Simulation summary

[r2SCAN] Zr4GaAsN2 (P-6m2): cell volume per atom = 16.0 A^3/atom
[r²SCAN+rVV10] orthorhombic AgYCaTe3 (Pnma): cell volume per atom = 29.6 A^3/atom
[r2SCAN] cubic AlMnAu2 (Fm-3m): cell volume per atom = 16.1 A^3/atom
[r2SCAN] monoclinic GaNaH3BP2O10 (C2/c): cell volume per atom = 9.5 A^3/atom
[r²SCAN+rVV10] orthorhombic TiZnCs2S4 (Fddd): cell volume per atom = 30.4 A^3/atom
[r²SCAN+rVV10] monoclinic SbP (C2/m): cell volume per atom = 26.9 A^3/atom
[r²SCAN+U] trigonal RuCoAgF6 (P-31c): cell volume per atom = 14.3 A^3/atom
[r²SCAN+U] rhombohedral Cu2Ti3NbP6O24 (R3): cell volume per atom = 12.6 A^3/atom
[r2SCAN] half-Heusler LuPdBi (F-43m): cell volume per atom = 24.0 A^3/atom
[r2SCAN] orthorhombic ZnSn2O10P2 (Fdd2): cell volume per atom = 12.5 A^3/atom
[r2SCAN] hexagonal SnZnSr (P63/mmc): cell volume per atom = 28.2 A^3/atom
[r²SCAN+rVV10] trigonal Pu2H2I3Br (P3m1): cell volume per atom = 26.6 A^3/atom
[r2SCAN] Mg2CuSn (P21/m): cell volume per atom = 19.6 A^3/atom
[r²SCAN+rVV10] K2MgGeSe4 (I-42m): cell volume per atom = 26.4 A^3/atom
[r2SCAN] cubic MoTaTi2 (F-43m): cell volume per atom = 16.9 A^3/atom
[r²SCAN+rVV10] trigonal Ti2PtTe6 (P-31m): cell volume per atom = 28.1 A^3/atom